Calculated properties

r2SCAN meta-GGA run on OsSi2 (C2/m), (111) surface finished: specific surface energy = 1.89 J/m^2
r2SCAN meta-GGA run on Nb3C2HS (P-3m1), (0001) surface finished: specific surface energy = 0.04 J/m^2
r2SCAN meta-GGA run on PtCu (Fd-3m), (111) surface finished: specific surface energy = 1.60 J/m^2
r2SCAN meta-GGA run on TmRh2Ge2 (I4/mmm), (001) surface, another cut of the same face finished: specific surface energy = 1.31 J/m^2
r2SCAN meta-GGA run on La3Cu3Sn2Se2 (I213), (111) surface (remark: may be polar) finished: specific surface energy = 0.92 J/m^2
r2SCAN+rVV10 run on Cu3Ga5As2Te6 (I-43m), (211) surface (remark: may be polar) finished: specific surface energy = 0.74 J/m^2
r2SCAN meta-GGA run on ThSiSeS3 (C2), (010) surface finished: specific surface energy = 0.29 J/m^2
r2SCAN meta-GGA run on hP16-tungsten triboride, (11-23) surface finished: specific surface energy = 3.26 J/m^2
r2SCAN meta-GGA run on Cu6IrO8 (Immm), (011) surface finished: specific surface energy = 0.94 J/m^2
r2SCAN meta-GGA run on Hf2NiRuSb2 (I-42d), (101) surface, without spin polarization (remark: may be polar) finished: specific surface energy = 1.94 J/m^2
r2SCAN meta-GGA run on Sr2CuVO6 (Fm-3m), (110) surface finished: specific surface energy = 1.01 J/m^2
r2SCAN meta-GGA run on Lu2RuAl (Fm-3m), (100) surface finished: specific surface energy = 1.47 J/m^2
r2SCAN+rVV10 run on CuHgSeBr (Pmma), (210) surface finished: specific surface energy = 0.38 J/m^2
r2SCAN meta-GGA run on BaSiO3 (Pnma), (001) surface finished: specific surface energy = 0.74 J/m^2
r2SCAN meta-GGA run on BaAg2GeSeS3 (Cm), (001) surface finished: specific surface energy = 0.34 J/m^2
r2SCAN meta-GGA run on Al2Ge2O7 (P-1), (-121) surface finished: specific surface energy = 1.39 J/m^2
r2SCAN meta-GGA run on AgTi2O5 (Cmcm), (131) surface finished: specific surface energy = 0.65 J/m^2
DFT (PBEsol) run on Ti3W2B4C4 (R-3m), (0001) surface finished: specific surface energy = 1.10 J/m^2
r2SCAN meta-GGA run on perovskite calcium metastannate, (014) surface finished: specific surface energy = 1.51 J/m^2
r2SCAN meta-GGA run on rock-salt HfC (Fm-3m), (100) surface finished: specific surface energy = 1.86 J/m^2 [experiment: HfC (phase not stated): mean surface energy 1.825 J/m² (1773 K, multiphase equilibrium)]
r2SCAN meta-GGA run on CaGd2O3 (I4/mmm), (211) surface finished: specific surface energy = 1.04 J/m^2
r2SCAN meta-GGA run on ZrAgZn (P6_3/mmc), (10-12) surface finished: specific surface energy = 1.45 J/m^2
r2SCAN meta-GGA run on HfTiSb (I4/mmm), (110) surface finished: specific surface energy = 1.47 J/m^2
r2SCAN+rVV10 run on ζ-diniobium pentoxide, (100) surface finished: specific surface energy = 1.17 J/m^2
r2SCAN+D4 run on CdP2O6N2H6 (P3), (01-11) surface finished: specific surface energy = 0.67 J/m^2
DFT (PBEsol) run on VW4Ge2Si (I4/mcm), (001) surface finished: specific surface energy = 2.36 J/m^2
r2SCAN+rVV10 run on Ni2Pd3Te5Se5 (Cm), (201) surface, without spin polarization finished: specific surface energy = 0.47 J/m^2
r2SCAN+rVV10 run on BaCuInS3 (Pmn2_1), (010) surface finished: specific surface energy = 0.37 J/m^2
r2SCAN meta-GGA run on Mg6Ti9N16 (P2), (001) surface finished: specific surface energy = 1.29 J/m^2
r2SCAN meta-GGA run on Pd2CuSb (Fm-3m), (110) surface finished: specific surface energy = 0.92 J/m^2
r2SCAN meta-GGA run on PaV2Si2C (I4/mmm), (104) surface finished: specific surface energy = 2.02 J/m^2
r2SCAN+U+rVV10 run on tungstia (WO3) (P2_1/c), (001) surface finished: specific surface energy = 0.60 J/m^2